Q: What does r²SCAN on HSE06 geometries give for a Si_i center in beta-Si3N4 (charge -1, spin 1/2, about Cs symmetry, nucleus: Si with 1 N at 2.08 Å and 1 Si at 2.28 Å, part of the defect and with the most spin)?
A: The net spin on the atom (in its Voronoi cell) is 0.650 electrons.